DFT results

CoAu₂Ag intermetallic (#25) (+1.5% biaxial strain in (001), no Poisson relaxation) was studied in GGA-PBE, where its mean Fermi velocity ⟨v_F⟩ equals 2.639 10⁵ m/s, its electron spin polarization in an energy window around E_F equals -70.81 %, its largest single-site spin moment (m_max) equals 1.857 Bohr magnetons and its average in-plane normal stress (+ tensile, − compressive) equals 4.165 GPa.
barium lanthanum zirconium oxide (BaLaZr₂O₆) (#225) was studied in LDA, where its Hill shear modulus equals 58.28 GPa, its Young's modulus (Voigt–Reuss–Hill average) equals 158.0 GPa, its elastic stiffness c11 equals 357.7 GPa, its elastic stiffness c12 equals 93.91 GPa, its elastic stiffness c44 equals 31.30 GPa and its isotropic Poisson ratio (VRH) equals 0.355.